DFT results

Within r²SCAN+D4, InSiO₃ [No. 162] is found to have a volume per atom of 13.2 Å3/atom.
Within MACE-MPA-0 (machine-learned potential), Sc4ZnN3 [P63/mmc] is found to have a G_Hill of 85.44 GPa, a Young's modulus (Voigt–Reuss–Hill average) of 204.1 GPa, an elastic constant C11 of 275.0 GPa, an elastic constant C12 of 63.44 GPa, an elastic constant C13 of 41.41 GPa and an elastic constant C33 of 182.4 GPa.
Within DFT (PBEsol), the (010) PuNiC₂ surface [No. 38] (6.8 Å thick) is found to have a work function Φ of 3.86 eV.
β-Ge3N4 [P63/m] was studied in hybrid DFT (HSE06), where its a-axis lattice constant equals 8.035 Å and its unit cell dimension c equals 3.079 Å. Experiment gives it a = 8.038, c = 3.074 Å (β).
The (110) surface of Sc5As4Se [I4/m] (6.0 Å film) was studied in PET-OMat-S (machine-learned potential), where its surface energy per unit area equals 1.10 J/m².
La4Fe4Si3Ge5 [Cm] was studied in DFT (r2SCAN), where its volume per atom equals 18.7 Å3/atom.
ordered Ta₀.₅Nb₀.₅Ru₂Rh [No. 123] was studied in optPBE-vdW, where its DOS within ~0.4 eV of EF equals 0.955 states/eV per atom.
The (110) surface of TiNb2Mn3 [P4/mmm] (8.5 Å film) was studied in DFT (PBEsol), where its work function Φ equals 4.63 eV.
CdHgZn2Te4 [Pm] was studied in hybrid DFT (HSE06), where its calculated max. energy gap near EF equals 1.227 eV and its calculated occupied-unoccupied gap equals 1.227 eV.
the (100) β-TiCu₃ surface (6.4 Å thick) was studied in hybrid DFT (HSE06), where its calculated E_gap equals 0.00 eV.
Within hybrid DFT (HSE06), MoPd2 [R-3m] is found to have a calculated E_gap of 0.00 eV.
CaMgZnGe₂ [No. 22] was studied in DFT (PBEsol), where its DOS within ~0.4 eV of EF equals 0.339 states/eV per atom.
Within MACE-MPA-0 (machine-learned potential), VZn3Pt5 [Imm2] is found to have an elastic Debye temperature θD of 260.4 K.
In4Al4S7I [P1] (close pair) was studied in DFT (PBEsol), where its minimum I–I separation equals 3.614 Å.
Within hybrid DFT (HSE06), a neutral Sb-on-Sr antisite in SrSbO₂Cl [No. 63] (supercell size: 30 atoms) is found to have a calculated max. energy gap near EF of 2.336 eV, a calculated occupied-unoccupied gap of 1.383 eV, a net μ_spin per cell of 1 μ_B and a highest spin moment of any atom of 0.476 μ_B.
Within hybrid DFT (HSE06), the (100) surface of BaPd2Sn2 [P4/nmm] (7.1 Å film) is found to have a calculated E_gap of 0.00 eV.
The (11-20) surface of layered LiRhO2 [R-3m] (7.6 Å film) was studied in MACE-MPA-0 (machine-learned potential), where its surface energy per unit area equals 1.51 J/m².
Within OFR2, a neutral Sn-on-Pd antisite (site 2 of 5) in NbPd12Sn3 [P4/mmm] (32-atom cell, from the pure elements) (remark: doubtful: it includes the strain energy of another functional's geometry) is found to have an E_f of 2.05 eV.
Within SevenNet-l3i5 (machine-learned potential), NaFe₂Sb₂ [No. 139] is found to have a volume per atom of 21.5 Å3/atom.
Within GAM, a Hf-on-Au substitution in A15 Ti₃Au (sublattice concentration 1/8) is found to have a DOS within ~0.4 eV of EF of 1.345 states/eV per atom.
The (100) surface of SnS [I4/m] (11.1 Å film) was studied in HISS (remark: doubtful: it includes the strain energy of another functional's geometry), where its surface energy per unit area equals 0.06 J/m².
Within r²SCAN+SOC, La2Au4Ga3Al [C222] is found to have a DOS within ~0.4 eV of EF of 0.465 states/eV per atom.
Co5Ga4Al [P4/mmm] was studied in PET-OMat-S (machine-learned potential), where its min. optical phonon freq. at Γ (imag. as negative) equals 79.18 cm^-1.
Within PBEsol+D3(BJ), the (010) RbGeF₂Cl surface [No. 11] (18.0 Å thick) is found to have a conduction band minimum below the vacuum level of 2.39 eV.
the (001) Y₂NiF₈ surface [No. 12] (8.6 Å thick) was studied in DFT (r2SCAN), where its highest spin moment of any atom equals 1.757 μ_B.
the (100) AgBiSF₂ surface [No. 63] (3.8 Å thick) was studied in DFT (PBEsol), where its conduction band minimum below the vacuum level equals 3.39 eV.
A Si-on-Al substitution in HfRhPtAl [No. 119] (sublattice concentration 1/8) was studied in AM05 (remark: doubtful: it includes the strain energy of another functional's geometry), where its substitution energy equals 0.66 eV.
Within optB88-vdW, IrPdSi2 [P21/m] is found to have a DOS within ~0.2 eV of EF of 0.251 states/eV per atom.
A neutral O-site vacancy in CrSnO₂ [No. 166] (supercell size: 28 atoms) was studied in optB88-vdW+U, where its DOS within ~0.4 eV of EF equals 0.155 states/eV per atom, its spin polarisation in the vicinity of the Fermi level equals 7.31 %, its net μ_spin per cell equals 20.98 μ_B and its highest spin moment of any atom equals 3.077 μ_B.
Within hybrid DFT (HSE06), a (100)-oriented film of Nb₂Au (≈8 Å thick, Nb → Ta substitution at the outermost Nb sites) is found to have a work function Φ of 3.78 eV.
Within DFT (r2SCAN), a 2D form of 1T-HfSe₂ (layer count 1) (remark: doubtful: it includes the strain energy of another functional's geometry) is found to have an E_form of -1.54 eV per atom.
FeAl [No. 74] was studied in DFT (r2SCAN), where its a-axis lattice constant equals 3.134 Å, its b equals 4.011 Å, its unit cell dimension c equals 8.094 Å, its ρ_calc equals 5.406 g/cm³, its average distance from each atom to its closest neighbor equals 2.475 Å and its shortest interatomic contact equals 2.397 Å. Measurements on FeAl (Pm-3m) find a density of 5.56 g/cm³.